DFT results

Task: estimate the r2SCAN result for a Ga atom (bonded to 4 O; 3.49 Å from the defect) at interstitial H (charge +1; as a hydroxyl; nearest metals Ga at 2.4 Å, Ga at 2.6 Å, In at 2.7 Å, In at 2.8 Å and In at 2.8 Å) in InGaZnO₄ with an amorphous structure (remark: such values missed their lab check; a learned potential made the glass).
Answer: C_Q (e²qQ/h) of ⁷¹Ga 18.4 MHz and EFG tensor asymmetry 0.86